{"formula": "InGaZnO4 (amorphous, low density, 4.75 g/cm³)", "case": "O atom (bonded to 1 Ga and 2 Zn; 2.74 Å from the defect) at interstitial H (charge -1; as H on metal; nearest metals Ga at 1.6 Å, Zn at 2.4 Å, Ga at 3.3 Å, Zn at 3.4 Å and Zn at 3.5 Å)", "xc": "r2SCAN", "remark": "such values missed their lab check; a learned potential made the glass; usually not the lowest form at this charge", "quadrupole coupling C_Q of ¹⁷O [MHz]": 5.58, "field-gradient asymmetry η": 0.63}
{"formula": "non-crystalline In–Ga–Zn oxide with [In]:[Ga]:[Zn] = 1:1:4", "case": "O atom (bonded to 1 In, 1 Ga and 1 Zn at 1.86 to 2.14 Å), quenched sample no. 4, free of defects", "xc": "r²SCAN with semicore states", "remark": "such values missed their lab check; a learned potential made the glass", "quadrupole coupling C_Q of ¹⁷O [MHz]": 4.78}
{"formula": "non-crystalline In–Ga–Zn oxide with [In]:[Ga]:[Zn] = 2:3:1", "case": "O atom (bonded to 3 Ga; 2.26 Å from the defect) at an O vacancy holding two H (charge +2; as one H on metal and a hydroxyl; the missing O was bonded to 1 In and 2 Ga; nearest metals Ga at 2.0 Å, In at 2.0 Å, Ga at 2.5 Å, Zn at 3.5 Å and Ga at 3.5 Å)", "xc": "HSE06 on r²SCAN geometries", "remark": "such values missed their lab check; a learned potential made the glass", "quadrupole coupling C_Q of ¹⁷O [MHz]": 5.57}
{"formula": "amorphous oxide of Ga and Zn in the atomic ratio 5:1", "case": "O atom (bonded to 3 Ga at 1.85 to 1.97 Å) (the lower in coupling of 2 such), quenched sample no. 2, free of defects", "xc": "LAK on r²SCAN geometries", "remark": "such values missed their lab check; a learned potential made the glass", "quadrupole coupling C_Q of ¹⁷O [MHz]": 5.36}
{"formula": "In2O3 in the amorphous phase", "case": "O atom (bonded to 4 In; 3.53 Å from the defect) at an O vacancy (charge +2; the missing O was bonded to 4 In; nearest metals In at 1.9 Å, In at 2.3 Å, In at 2.6 Å, In at 2.8 Å and In at 3.0 Å)", "xc": "r2SCAN", "remark": "such values missed their lab check; a learned potential made the glass", "quadrupole coupling C_Q of ¹⁷O [MHz]": -2.03, "field-gradient asymmetry η": 0.30}
{"formula": "non-crystalline In–Ga–Zn oxide with [In]:[Ga]:[Zn] = 10:1:1", "case": "O atom (bonded to 2 In and 1 Zn; 3.17 Å from the defect) at an O vacancy holding two H (charge +2; as one H on metal and a hydroxyl; the missing O was bonded to 3 In; nearest metals In at 1.8 Å, In at 2.3 Å, In at 2.3 Å, In at 3.2 Å and In at 3.6 Å)", "xc": "LAK on r²SCAN geometries", "remark": "such values missed their lab check; a learned potential made the glass", "quadrupole coupling C_Q of ¹⁷O [MHz]": 3.69}
{"formula": "non-crystalline In–Ga–Zn oxide with [In]:[Ga]:[Zn] = 4:2:3", "case": "O atom (bonded to 2 In and 1 Ga; 3.48 Å from the defect) at interstitial H (charge -1; as a hydroxyl; nearest metals In at 2.6 Å, In at 2.8 Å, Zn at 2.8 Å, In at 2.9 Å and Zn at 3.0 Å)", "xc": "LAK on r²SCAN geometries", "remark": "such values missed their lab check; a learned potential made the glass; it may ionize in a larger cell; metals trap two of the electrons, and in HSE06 such forms are almost never as stable as charge +1", "quadrupole coupling C_Q of ¹⁷O [MHz]": 4.41}
{"formula": "non-crystalline In–Ga–Zn oxide with [In]:[Ga]:[Zn] = 3:1:2", "case": "O atom (bonded to 1 In, 2 Ga and 1 Zn at 1.90 to 2.11 Å), quenched sample no. 2, free of defects", "xc": "HSE06 on r²SCAN geometries", "remark": "such values missed their lab check; a learned potential made the glass", "quadrupole coupling C_Q of ¹⁷O [MHz]": 3.31}
{"formula": "non-crystalline In–Ga–Zn oxide with [In]:[Ga]:[Zn] = 2:1:2", "case": "O atom (bonded to 2 In and 1 Ga; to 1 In, 1 Ga and 1 Zn without the defect; 2.48 Å from the defect) at interstitial H (charge -1; as H on metal; nearest metals Zn at 1.6 Å, In at 2.1 Å, Zn at 2.5 Å, Ga at 2.5 Å and Zn at 3.2 Å)", "xc": "HSE06 on r²SCAN geometries", "remark": "such values missed their lab check; a learned potential made the glass; usually not the lowest form at this charge; includes a lasting rearrangement of the glass", "quadrupole coupling C_Q of ¹⁷O [MHz]": -4.23}
{"formula": "amorphous In-Ga-Zn oxide (In:Ga:Zn = 1:2:1)", "case": "O atom (bonded to 1 In, 1 Ga and 1 Zn; 3.79 Å from the defect) at interstitial H (charge -1; as H on metal; nearest metals Ga at 1.6 Å, Zn at 2.1 Å, Ga at 2.7 Å, Ga at 3.1 Å and Ga at 3.2 Å)", "xc": "LAK on r²SCAN geometries", "remark": "such values missed their lab check; a learned potential made the glass; usually not the lowest form at this charge; includes a lasting rearrangement of the glass", "quadrupole coupling C_Q of ¹⁷O [MHz]": 5.27}
{"formula": "non-crystalline In–Ga–Zn oxide with [In]:[Ga]:[Zn] = 1:1:2", "case": "O atom (bonded to 1 In, 1 Ga and 1 Zn; 3.76 Å from the defect) at interstitial H (charge -1; as a hydroxyl; nearest metals In at 2.5 Å, In at 2.6 Å, In at 2.8 Å, Zn at 2.8 Å and Ga at 3.0 Å)", "xc": "HSE06 on r²SCAN geometries", "remark": "such values missed their lab check; a learned potential made the glass; metals trap two of the electrons, and in HSE06 such forms are almost never as stable as charge +1; includes a lasting rearrangement of the glass", "quadrupole coupling C_Q of ¹⁷O [MHz]": 4.44}
{"formula": "amorphous oxide of In and Ga in the atomic ratio 1:2", "case": "O atom (bonded to 1 In and 2 Ga at 1.87 to 2.06 Å), quenched sample no. 1, free of defects", "xc": "r²SCAN with semicore states", "remark": "such values missed their lab check; a learned potential made the glass", "quadrupole coupling C_Q of ¹⁷O [MHz]": 4.50}
{"formula": "amorphous oxide of In and Zn in the atomic ratio 1:3", "case": "O atom (bonded to 1 In and 3 Zn at 1.93 to 2.09 Å), quenched sample no. 1, free of defects", "xc": "r2SCAN", "remark": "such values missed their lab check; a learned potential made the glass", "quadrupole coupling C_Q of ¹⁷O [MHz]": -2.17, "field-gradient asymmetry η": 0.64}
{"formula": "non-crystalline In–Ga–Zn oxide with [In]:[Ga]:[Zn] = 1:3:2", "case": "O atom (bonded to 3 Ga; 3.69 Å from the defect) at an O vacancy holding one H (charge -1; as H on metal; the missing O was bonded to 2 In and 1 Ga; nearest metals In at 1.4 Å, In at 1.8 Å, Ga at 2.3 Å, Zn at 3.4 Å and Zn at 3.4 Å)", "xc": "HSE06 on r²SCAN geometries", "remark": "such values missed their lab check; a learned potential made the glass; metals trap two of the electrons, and in HSE06 such forms are almost never as stable as charge +1", "quadrupole coupling C_Q of ¹⁷O [MHz]": 6.34}
{"formula": "non-crystalline In–Ga–Zn oxide with [In]:[Ga]:[Zn] = 3:1:1", "case": "O atom (bonded to 2 In and 1 Ga at 1.87 to 2.17 Å), quenched sample no. 3, free of defects", "xc": "LAK on r²SCAN geometries", "remark": "such values missed their lab check; a learned potential made the glass", "quadrupole coupling C_Q of ¹⁷O [MHz]": 4.51}
{"formula": "amorphous oxide of In and Ga in the atomic ratio 1:1", "case": "O atom (of a hydroxyl; neighbours In at 2.17 Å (which has 6 O), In at 2.29 Å (7 O), In at 2.31 Å (5 O); H at 0.979 Å; 0.98 Å from the defect) at interstitial H (charge -1; as a hydroxyl; nearest metals In at 2.4 Å, Ga at 2.5 Å, In at 2.5 Å, In at 2.7 Å and Ga at 3.0 Å)", "xc": "LAK on r²SCAN geometries", "remark": "such values missed their lab check; a learned potential made the glass; metals trap two of the electrons, and in HSE06 such forms are almost never as stable as charge +1; includes a lasting rearrangement of the glass", "quadrupole coupling C_Q of ¹⁷O [MHz]": -5.67, "field-gradient asymmetry η": 0.43}
{"formula": "non-crystalline In–Ga–Zn oxide with [In]:[Ga]:[Zn] = 2:1:1", "case": "O atom (bonded to 2 In and 1 Ga at 1.93 to 2.07 Å), quenched sample no. 1, free of defects", "xc": "LAK on r²SCAN geometries", "remark": "such values missed their lab check; a learned potential made the glass", "quadrupole coupling C_Q of ¹⁷O [MHz]": 4.55}
{"formula": "non-crystalline In–Ga–Zn oxide with [In]:[Ga]:[Zn] = 5:1:3", "case": "O atom (bonded to 3 In; 2.89 Å from the defect) at an O vacancy holding two H (charge +2; as one H on metal and a hydroxyl; the missing O was bonded to 3 In and 1 Zn; nearest metals In at 2.1 Å, In at 2.1 Å, In at 2.6 Å, Zn at 2.7 Å and In at 3.6 Å)", "xc": "LAK on r²SCAN geometries", "remark": "such values missed their lab check; a learned potential made the glass; includes a lasting rearrangement of the glass", "quadrupole coupling C_Q of ¹⁷O [MHz]": 4.19}
{"formula": "non-crystalline In–Ga–Zn oxide with [In]:[Ga]:[Zn] = 3:2:1", "case": "O atom (bonded to 2 In, 1 Ga and 1 Zn; to 1 In, 1 Ga and 1 Zn without the defect; 3.67 Å from the defect) at interstitial H (charge -1; as a hydroxyl; nearest metals Ga at 2.4 Å, In at 2.8 Å, In at 2.9 Å, In at 3.1 Å and Ga at 3.1 Å)", "xc": "r2SCAN", "remark": "such values missed their lab check; a learned potential made the glass; metals trap two of the electrons, and in HSE06 such forms are almost never as stable as charge +1; includes a lasting rearrangement of the glass", "quadrupole coupling C_Q of ¹⁷O [MHz]": 2.46, "field-gradient asymmetry η": 0.46}
{"formula": "non-crystalline In–Ga–Zn oxide with [In]:[Ga]:[Zn] = 2:2:1", "case": "O atom (neighbours Ga at 1.91 Å (which has 5 O), Ga at 1.91 Å (5 O), In at 2.08 Å (5 O); 2.5 Å from the defect) at interstitial H (charge -1; as H on metal; nearest metals Ga at 1.6 Å, In at 1.9 Å, Ga at 2.7 Å, Zn at 3.1 Å and Ga at 3.2 Å)", "xc": "HSE06 on r²SCAN geometries", "remark": "such values missed their lab check; a learned potential made the glass; usually not the lowest form at this charge", "quadrupole coupling C_Q of ¹⁷O [MHz]": 3.46, "field-gradient asymmetry η": 0.54}